Calculated properties

Q: What does PET-OMAD-S (machine-learned potential) give for Pb3HgS4 (P1)?
A: The volume per atom is 25.3 Å3/atom.

Q: What does GFN1-xTB (tight binding) give for Ge₂Si₂C (Imm2)?
A: The volume per atom is 18.4 Å3/atom.